Calculated properties

formula	space group	theory	a [Å]	cell length c [Å]
Zn3STe2	#186	hybrid DFT (HSE06)	4.178	20.57